First-principles data

- Cs2SrCl4 (space group I4/mmm): DD-r2SCANH with spin-orbit coupling calculated electronic band gap 8.46 eV
- Li3PrAs2 (space group P-3m1), start: HSE06: GW (G0W0 from HSE06) (remark: 4f levels left out) calculated electronic band gap 0.95 eV
- Li2La3O(BO3)3 (space group Cm): HSE calculated electronic band gap 5.89 eV
- MoIrAl2 (space group P4/nmm): GGA-PBE calculated electronic band gap 0.00 eV
- SeOBr2 (space group P212121): HSE calculated electronic band gap 3.49 eV
- calcium hexafluoroplumbate (space group Fm-3m): HSE calculated electronic band gap 5.99 eV
- GdPdSi (space group Pnma): r²SCAN calculated electronic band gap 0.00 eV
- Cu3InSnSe5 (space group P1): HSE calculated electronic band gap 0.35 eV